{"compound": "hydroxyl-terminated α-Al2O3(0001) (15.3 μ-OH/nm²)", "system": "band of the bend of OH bonded to two Al (the highest in wavenumber of 3 such; 6 modes per cell) at the reacting site before the step O-H* + HfBr4 → O-HfBr3* + HBr, in-plane cell area of 1.4 nm²", "method": "DFT-PBEsol", "remark": "such values missed their lab check in r2SCAN+rVV10", "intensity-weighted ⟨ν̃_harm⟩ [1/cm]": 900}
{"compound": "α-cristobalite SiO2(101) surface with 4.9 single silanol groups per nm²", "system": "band of the bend of OH bonded to Si (mixed with the bend of OH bonded to Mo; Mo-O stretch of O bonded to Mo; the higher in wavenumber of 2 such; one mode per cell) at the reacting site after the step O-MoOCl3* + H2O → O-MoOCl2(OH)* + HCl (earlier: MoOCl4 binds at O-H and loses Cl as HCl), in-plane cell area of 1.6 nm²", "method": "DFT-PBEsol", "remark": "such values missed their lab check in r2SCAN+rVV10; the product may have lower forms", "harm. freq. [1/cm]": 1062}
{"compound": "GaN", "system": "defect pair of a boron-for-gallium substitution and a manganese-for-gallium substitution, charge -1, C1 symmetry, local vibrational mode: the 2nd highest of 7", "method": "RPBE at r2SCAN's lattice", "remark": "may lie within the host's longitudinal optical band", "harm. freq. [1/cm]": 750}
{"compound": "HfZrO4", "space_group": "No. 7", "system": "defect pair of a nitrogen-for-oxygen substitution and a strontium-for-hafnium substitution, polar orthorhombic phase, Hf and Zr in alternate (001) planes, charge -1, at a 4-fold site of O, C1 symmetry, local vibrational mode: the only one, mainly a stretch of O-N", "method": "RPBE at r2SCAN's lattice", "remark": "its lab check passed, but had no case like this; may lie within the host's longitudinal optical band", "harm. freq. [1/cm]": 792}
{"compound": "Ru(0001) with hcp-site O at one-quarter-monolayer coverage in a (2×2) arrangement", "system": "band of the bend of CH bonded to two C and Ru (mixed with the skeletal bend at CH bonded to two C and Ru; the 7th highest in wavenumber of 7 such; 10 modes per cell) at the reacting site after the step RuCp2 → Ru(C5H5)* + C5H5*, in-plane cell area of 1.0 nm²", "method": "r2SCAN+rVV10", "remark": "such values missed their lab check in r2SCAN+rVV10; the product may have lower forms", "intensity-weighted ⟨ν̃_harm⟩ [1/cm]": 797, "harmonic wavenumber ν̃ of the deuterated analogue (D instead of H) [1/cm]": 627}
{"compound": "β-Si3N4(0001) surface terminated with 6.0 NH2 and 6.0 NH per nm²", "system": "band of the rock of NH2 bonded to two Si (one mode per cell) at the reacting site after the step N-MoF5* + N2H4 → N-MoF4(NHNH2)* + HF (earlier: MoF6 binds at N-H and loses F as HF; one surface proton had also moved), in-plane cell area of 1.5 nm²", "method": "DFT-PBEsol", "remark": "such values missed their lab check in r2SCAN+rVV10; the product may have lower forms; less sure, as it couples to atoms that were held", "harm. freq. [1/cm]": 791}
{"compound": "clean 2×1-reconstructed Si(001) surface", "system": "band of the bend of SiH bonded to three Si (2 modes per cell) at the reacting site after the step Ge2H6(g) → Ge2H5* + H* (at neighbouring atoms of two dimers in one row (bare Si and bare Ge)), in-plane cell area of 2.4 nm²", "method": "DFT-PBEsol", "remark": "the product may have lower forms", "intensity-weighted ⟨ν̃_harm⟩ [1/cm]": 594}
{"compound": "adsorbate-free Ir(111)", "system": "band of the bend of CH bonded to two C and Ru (mixed with the C-C stretch of CH bonded to two C and Ru; the highest in wavenumber of 5 such; one mode per cell) at the reacting site after the step Ru(EtCp)2 → C14H17Ru* + H* (Ru(EtCp)2 dissociates at a C-H bond of an ethyl's CH3), in-plane cell area of 1.0 nm²", "method": "rev-vdW-DF2", "remark": "such values missed their lab check in r2SCAN+rVV10; the product may have lower forms", "harm. freq. [1/cm]": 1383}
{"compound": "amorphous InGaZnO4 with 6.9 OH per nm²", "system": "band of the O-H stretch of hydrogen-bonded OH bonded to two Zn (the higher in wavenumber of 2 such; one mode per cell) at the reacting site after the step O-MoO2Cl* + H2O → O-MoO2(OH)* + HCl (earlier: MoO2Cl2 binds at O-H and loses Cl as HCl), 1.2 nm² cell", "method": "rev-vdW-DF2", "remark": "such values missed their lab check in r2SCAN+rVV10; one small patch, and a learned potential made the glass; the product may have lower forms", "harm. freq. [1/cm]": 3607}
{"compound": "HfO2", "space_group": "No. 29", "system": "defect pair of a silicon-for-hafnium substitution and a zirconium-for-hafnium substitution, charge -1, C1 symmetry, local vibrational mode: the only one, mainly a stretch of O-Si", "method": "DFT-r2SCAN", "remark": "its lab check passed, but had no case like this; may lie within the host's longitudinal optical band", "harm. freq. [1/cm]": 830, "harmonic wavenumber for ²⁸Si → ³⁰Si isotopic substitution at the Si atom of the defect [1/cm]": 825, "harmonic frequency ω with an O atom 1.68 Å away from the defect's Si labeled as ¹⁸O instead of ¹⁶O [1/cm]": 803}
{"compound": "monoclinic ZrO2", "space_group": "No. 14", "system": "silicon-for-zirconium substitution, charge -1, C1 symmetry, local vibrational mode: the highest of 2, mainly a stretch of O-Si", "method": "HSE06 at r2SCAN's lattice", "remark": "its lab check passed, but had no case like this", "harm. freq. [1/cm]": 874}
{"compound": "GaAs", "system": "defect pair of a silicon-for-arsenic substitution and an arsenic monovacancy, charge 0, C1 symmetry, local vibrational mode: the 2nd highest of 3", "method": "RPBE at r2SCAN's lattice", "ω_harm (64-site cell, 1 k-point) [1/cm]": 406}
{"compound": "Ge", "system": "defect pair of an aluminum substitutional and interstitial fluorine, at the measured lattice, charge 0, C1 but nearly Cs symmetry, local vibrational mode: the 4th highest of 4", "method": "DFT-r2SCAN", "remark": "the cell may be too small", "harm. freq. [1/cm]": 363}
{"compound": "adsorbate-free Mo(110)", "system": "band of the symmetric Mo-O stretch of O bonded to C and two Mo (mixed with the skeletal bend at O bonded to C and two Mo; one mode per cell) at the reacting site after the step OMe* → H2C=O* + H* (earlier: OMe is adsorbed alone), in-plane cell area of 1.1 nm²", "method": "rev-vdW-DF2", "remark": "such values missed their lab check in r2SCAN+rVV10; the product may have lower forms", "harm. freq. [1/cm]": 469}
{"compound": "CuAu-I ordered InGaAs2", "space_group": "P-4m2", "system": "C on As's site next to Te on As's site, In and Ga in alternate (001) planes (the real alloy is mostly random), charge 0, Cs symmetry, local vibrational mode: the 3rd highest of 3", "method": "PBEsol at r2SCAN's lattice", "ω_harm (64-site cell, 1 k-point) [1/cm]": 496}
{"compound": "bixbyite In2O3", "space_group": "No. 206", "system": "defect pair of a gallium-for-indium substitution and a nitrogen-for-oxygen substitution, charge +2, C1 symmetry, local vibrational mode: the highest of 2, mainly a stretch of O-N", "method": "DFT-r2SCAN", "remark": "its lab check passed, but had no case like this", "harm. freq. [1/cm]": 1051, "harmonic frequency ω with nitrogen-15 substituted for the defect's nitrogen-14 atom [1/cm]": 1033, "harmonic frequency ω with an O atom 1.37 Å away from the defect's N labeled as ¹⁸O instead of ¹⁶O [1/cm]": 1023}